With PBE0-D3(BJ)//ωB97X-D3(BJ), we obtain for the gas-phase ion-pair formation e⁻ + GaH2(NMe3) → GaH(NMe3)⁺ + H⁻ + e⁻ (remark: not checked against measurements) a thermochemical threshold at 0 K of 7.98 eV. Calculations on the gas-phase dissociative ionization e⁻ + GeMe(NMe2) → GeMe⁺ + NMe2 + 2 e⁻ with r²SCAN-D4//ωB97X-D3(BJ) (remark: not checked against measurements) yield a thermochemical threshold at 0 K of 10.25 eV. Calculations on the gas-phase dissociative ionization e⁻ + Si(NH2)(OMe) → Si(NH2)⁺ + OCH3 + 2 e⁻ with ωB97M-V//ωB97X-D3(BJ) (remark: not checked against measurements) yield a thermochemical threshold at 0 K of 11.25 eV. With r²SCAN-D4//ωB97X-D3(BJ), we obtain for the gas-phase dissociative electron attachment e⁻ + n-C4H10 → CH3CHCH2CH3⁻ + H (parent molecule: butane) (remark: not checked against measurements) a thermochemical threshold at 0 K of 4.21 eV. With CCSD(T)//ωB97X-D3(BJ), we obtain for the gas-phase dissociative ionization e⁻ + AlH(OtBu) → AlH⁺ + OtBu + 2 e⁻ (remark: not checked against measurements) a thermochemical threshold at 0 K of 11.82 eV. Calculations on the gas-phase dissociative ionization e⁻ + ZnCl(dmp) → ZnCl⁺ + dmp + 2 e⁻ (dmp: 3-dimethylaminopropyl) with r²SCAN-D4//ωB97X-D3(BJ) (remark: not checked against measurements) yield a thermochemical threshold at 0 K of 12.52 eV. With r²SCAN-D4//ωB97X-D3(BJ), we obtain for the gas-phase dissociative ionization e⁻ + InH2Ph → InH2⁺ + Ph + 2 e⁻ (remark: not checked against measurements) a thermochemical threshold at 0 K of 9.69 eV. Calculations on the gas-phase ion-pair formation e⁻ + WF6(NHMe2) → WF6⁻ + HNMe2⁺ + e⁻ with PBE0-D3(BJ)//ωB97X-D3(BJ) (remark: not checked against measurements) yield a thermochemical threshold at 0 K of 5.69 eV.